Simulation summary

## quartz (O2Si) [P3221], S replacing O complexed with Zr replacing Si, charge +3, spin 1/2, about C1 symmetry, nucleus: Zr with 6 O at 1.88 to 2.63 Å, part of the defect, 3.82 Å from the atom with the most spin
HSE results
remark: the isotropic part lacks core polarization
⁹¹Zr anisotropic hyperfine coupling constant b (A∥ = a + 2b): -0.27 MHz

## wurtzite GaN, Be replacing Ga complexed with a N vacancy, total spin moment of 0 μB in the +2 charge state and 1 μB in the +1 charge state
r²SCAN results
remark: one charge is never the lowest (negative U); this method missed its lab check
(+1/+2) double donor level above the valence band: 0.52 eV
(+1/+2) double donor level below the conduction band: 1.85 eV

## diamond cubic Si [Fd-3m], S at a substitutional site complexed with Sb at a substitutional site, charge 0, spin 1/2, about C3v symmetry, nucleus: Si with 4 Si at 2.36 to 2.37 Å, 5.87 Å from the atom with the most spin, mean of 6 alike
PBEsol on HSE06 geometries results
remark: the cell is far too small for this state
∫(ρ↑ − ρ↓) dV over the atom's Voronoi cell: 0.007 electrons

## the reaction C6H6* → cyclo[CCHCHCHCHCH]* + H* on Mo/Si-terminated tetragonal MoSi2(110)
r²SCAN+rVV10//rev-vdW-DF2 results
remark: not checked against measurements
surface reaction energy ΔE, each adsorbate in its own cell: 0.13 eV

## clean Rh(111) surface, Ru atom (in C5H5Ru; bonded to 5 C, and to 3 Rh of the surface) of reacted RuCp2 (split into C5H5Ru (on Rh) and C5H5 (on Rh)), at a coverage of 1.01/nm²
RPBE ΔSCF on r²SCAN+rVV10 geometries results
remark: its lab check passed, but had no case like this; its calibration, in a metal, may not carry over; other products may be lower; less sure for a transition metal in a compound
Ru 3d5/2 core-level binding energy relative to EF (calibrated against one experimental peak): 279.69 eV

## reaction Ir(CH2CH)(C2H4)(acac)* → Ir(C2H4)(acac)* + CH2CH* on Ir(100), acac: acetylacetonate
optB88-vdW//rev-vdW-DF2 results
remark: the same calculation in rev-vdW-DF2 missed its lab check
Ea from the adsorbed reactant: 0.83 eV

## B–O bond cleavage in B(OH)2-OSi(OH)3 (a borosilicate glass cluster model) by HCl in aqueous solution, 3 additional explicit water molecules, 1 M preassociated etchant, associative pathway
r²SCAN-D4/SMD//B3LYP-D4 results
remark: this method missed its lab check
ΔG(separated reactants → product complex) at 25 °C: 58.5 kJ mol⁻¹

## zincblende GeSi [F-43m], Fe replacing Si, ordered structure, charge state -2, 4 unpaired electrons, free-carrier scattering neglected
r²SCAN + T-matrix and Boltzmann transport results
remark: this method missed its lab check on dopants that give free carriers; leaves out scattering by the defect's spin or reorientation; the real, disordered material conducts heat much less well
defect concentration at which κ_latt(300 K) is 10% below its defect-free value: 2.3e+18 cm^-3
defect concentration at which κ_latt(300 K) is 50% below its defect-free value: 4.3e+19 cm^-3

## N diffusion along the coincidence interface of Cu(111) with Ru(0001), matched at 13:12 surface cells, rotated by 16.1°, Ru strained by -2.7% and -2.7%
RPBE results
remark: the same calculation in r2SCAN missed its lab check; an idealized interface; metastable, as the host can rebuild around the defect
ΔE_seg (reference: most stable solute site in bulk Cu, negative = segregation favored): -1.74 eV

## AlRu [Pm-3m], Y diffusion by exchange with a vacancy, substituting for Al, as a complex with a vacant Al site
r²SCAN results
remark: not checked against measurements; a structure wasn't relaxed in its final electronic state; the vacancy wasn't relaxed in its final electronic state; in the lowest pair an atom of Ru has filled the Al vacancy and left its own site empty
solute–vacancy binding enthalpy at 0 K (positive when the pair is bound): 0.56 eV

## HCOOH* dissociation to HCOO* + H* on CO/Ru(10-15) with 8.9 CO species/nm², A = 1.35 nm²
optB88-vdW//rev-vdW-DF2 results
remark: the same calculation in rev-vdW-DF2 missed its lab check on clean surfaces' barriers; the search may have missed a lower arrangement of the layer; any barrier to entering the layer is left out
transition-state energy referenced to the vapour-phase reactant: -0.39 eV

## baddeleyite (O2Zr), Sc replacing Zr complexed with an O vacancy, charge 0, spin 1/2, on the O site with 3 Zr at a mean 2.09 Å, about C1 symmetry, nucleus: Sc with 6 O at 2.06 to 2.22 Å, part of the defect, 4.16 Å from the atom with the most spin
HSE results
∫(ρ↑ − ρ↓) dV over the atom's Voronoi cell: 0.121 electrons
integrated s spin density inside the atomic PAW sphere: 0.004 electrons
p-orbital spin population in the atom's PAW sphere: 0.007 electrons
atomic d spin population ρd (PAW sphere): 0.043 electrons

## SiMe3(NHSiMe3) adsorbed on bare TiN(111), ending in Ti, molecularly adsorbed at 0.68 per nm²
r²SCAN+rVV10 results
remark: this method missed its lab check; the slab's magnetism is unchecked; the slab's magnetism is probably much exaggerated; at best metastable, as a reacted form is lower in r2SCAN+rVV10
adsorption energy (negative if bound): -1.14 eV

## C-type O3Y2, vanadium replacing Y, charge -1, spin 3/2, on the Y site with 6 O at a mean 2.28 Å, about S6 symmetry, nucleus: V with 6 O at 2.27 Å, part of the defect and with the most spin
HSE results
remark: transition-metal guests' couplings missed their lab check; the orbital term is left out, and may be large
weakest principal component of the vanadium-51 hyperfine coupling: -115 MHz
second-strongest principal component of the vanadium-51 hyperfine coupling: -135 MHz
strongest principal component of the vanadium-51 hyperfine coupling: -135 MHz
core-electron contribution to the ⁵¹V Fermi contact coupling: -230 MHz

## anatase TiO2 [I41/amd], Sc on Ti's site, net spin 1 μB at charge 0 and 0 μB at charge -1
HSE results
remark: the same atoms are lower as another defect; the host also self-traps holes; such energies were too low in their lab check
vertical excitation energy from the VBM to the defect level, initial charge state 0: 2.28 eV

## H2O* + I* → HI* + OH* on Mo(321) predosed to 6.3 I per nm², A = 1.11 nm²
harmonic transition-state theory on RPBE//rev-vdW-DF2 results
common logarithm of the rate constant of the forward reaction in s⁻¹ per site, at 200 °C and unit coverages: -3.3
common logarithm of the rate constant of the forward reaction in s⁻¹ per site, at 300 °C and unit coverages: -0.7
common logarithm of the rate constant of the forward reaction in s⁻¹ per site, at 400 °C and unit coverages: 1.2